Computed values

## a-InGaZnO₄ at a low density of 5.24 g/cm³, H atom (neighbours Zn at 1.73 Å (which has 3 O), Zn at 1.78 Å (3 O); nearest O at 2.88 and 2.93 Å) at interstitial H (charge -1; as H on metal; nearest metals Zn at 1.7 Å, Zn at 1.8 Å, Zn at 3.5 Å, Ga at 3.6 Å and In at 3.7 Å)
HSE06 on r²SCAN geometries results
remark: such values missed their lab check, which had only other elements; a learned potential made the glass; usually not the lowest form at this charge; includes a lasting rearrangement of the glass
²H NMR quadrupolar coupling parameter C_Q: 0.066 MHz
EFG tensor asymmetry: 0.08